Calculated properties

gallium nitride GaN, complex of arsenic incorporated on the nitrogen sublattice and a vacancy on the gallium sublattice, charge -2, spin 1/2, about Cs symmetry, nucleus: Ga with 3 N at 1.95 to 1.97 Å and 1 As at 2.36 Å, 2.36 Å from the atom with the most spin, mean of 2 alike by r2SCAN on HSE06 geometries -> quadrupole coupling eQVzz/h of ⁶⁹Ga 12.6 MHz, net spin on the atom (in its Voronoi cell) 0.046 electrons
beta-Ga2O3 (C2/m), sodium incorporated on the gallium sublattice, charge -1, spin 1/2, on the Ga site with 6 O at a mean 2.00 Å, about C1 symmetry, nucleus: Ga with 4 O at 1.81 to 1.90 Å, 1.9 Å from the atom with the most spin by r2SCAN on HSE06 geometries -> quadrupole coupling eQVzz/h of ⁶⁹Ga 22.9 MHz, net spin on the atom (in its Voronoi cell) -0.006 electrons
indium gallium zinc oxide InGaZnO4 (P2/m), complex of aluminum incorporated on the gallium sublattice and interstitial fluorine, Ga and Zn ordered in rows, charge 0, spin 1/2, about C1 symmetry, nucleus: Ga with 5 O at 1.87 to 2.14 Å, 3.44 Å from the atom with the most spin by PBEsol on HSE06 geometries -> quadrupole coupling eQVzz/h of ⁶⁹Ga 5.40 MHz, net spin on the atom (in its Voronoi cell) 0.000 electrons